Calculated properties

Within PBE, In3Ga2As5 (Cm) (-3% biaxial strain in the (100) plane, other dimensions held) is found to have an average nearest-neighbour interatomic distance of 2.496 Å, a smallest first-neighbour distance of arsenic of 2.434 Å and a largest As–ligand distance in the first coordination shell of 2.647 Å.
ZrTiC2 (C2/m) was studied in PBEsol, where its lattice parameter a equals 10.55 Å, its lattice parameter b equals 3.186 Å, its lattice parameter c equals 5.503 Å, its density equals 5.948 g cm⁻³, its average nearest-neighbour interatomic distance equals 2.215 Å and its interaxial angle β in the conventional cell equals 99.86 deg.
PdNi3Ge2Si2 (Pm) (uniaxial strain ∥ [001]: +1%) was studied in PBEsol, where its D(E) averaged from about 0.2 eV below to about 0.2 eV above EF equals 0.309 states/eV per atom, its energy relative to the unstrained structure equals 0.509 meV per atom and its uniaxial stress (tension positive) equals 0.921 GPa.
Within PBE, cubic columbium carbide ((001) biaxial strain, ε = +0.75%) is found to have a density of 7.675 g cm⁻³, an average nearest-neighbour interatomic distance of 2.232 Å, a smallest first-neighbour distance of niobium of 2.232 Å, a largest Nb–ligand distance in the first coordination shell of 2.255 Å and a (001) out-of-plane strain of -0.264 %. As measured, unstrained NbC (rock-salt, Fm-3m) has a density of 7.6 g/cm³.